Computed values

MACE-MPA-0 (machine-learned potential) predicts that HfTiCN (R-3m) has a GH of 176.0 GPa, an E_Hill of 431.3 GPa, a c11 of 490.6 GPa, a c12 of 141.0 GPa, a c13 of 151.0 GPa and a c33 of 490.1 GPa.
PET-OMat-S (machine-learned potential) predicts that VTiO4 (P-42_1m) (remark: without LO-TO splitting) has a highest phonon wavenumber at q = 0 (without LO–TO splitting) of 756 1/cm.
DFT (LDA) gives a 2D sheet of CdPSe3 (R-3) (N = 2 layers) an E_vac − E_VBM of 5.8 eV.
DFT-PBEsol predicts that the (110) surface of VWSi4 (C2/m) (11.7 Å film) has a work function of 5.0 eV.